Calculated properties

Formula	System	Functional	Remark	Quadrupole coupling C_Q of ¹⁷O [MHz]	Field-gradient asymmetry η
InGaZnO4 in a low-density amorphous state at 4.75 g/cm³	O atom (bonded to 1 In, 1 Ga and 1 Zn; 3.78 Å from the defect) at an O vacancy (charge +2; the missing O was bonded to 3 In; nearest metals In at 2.2 Å, In at 2.3 Å, In at 2.6 Å, Ga at 3.3 Å and Zn at 3.7 Å)	DFT-r2SCAN	such values missed their lab check; a learned potential made the glass; includes a lasting rearrangement of the glass	3.84	0.39